DFT results

compound	space group	functional	electron effective mass [m₀]
BiSb₃Se₄Te₂	Pm	r²SCAN+rVV10	0.11